First-principles data

According to r2SCAN+rVV10, Y2SbO5 (P1) has a density of 5.78 g cm⁻³, an energy relative to competing phases of 70 meV/atom and an atomisation energy per atom of 6.29 eV/atom.